Calculated properties

[GGA-PBEsol] ScTaAu8 (P4/m, tetragonal): E_form = -0.33 eV per atom
[PET-MAD-S 1.6 (machine-learned potential)] KAgC2 (P4_2/mmc, tetragonal): E_form = 0.30 eV per atom
[GGA-PBEsol] Mg2Ni8ZnAu (P-4m2, tetragonal): E_form = -0.14 eV per atom
[SevenNet-0 (machine-learned potential)] Ti4CoAu (P4/mmm, tetragonal): E_form = -0.40 eV per atom
[BEEF-vdW] BaBiO3 (P-1, triclinic) (remark: doubtful: it includes the strain energy of another functional's geometry): E_form = -1.91 eV per atom
[MACE-MPA-0 (machine-learned potential)] Pt7Cu (Fm-3m, cubic): E_form = -0.07 eV per atom
[HSE] Co2Cu7 (P-31m, trigonal): E_form = 0.02 eV per atom
[GGA-PBEsol] ZrScRu (Pmmm): E_form = -0.41 eV per atom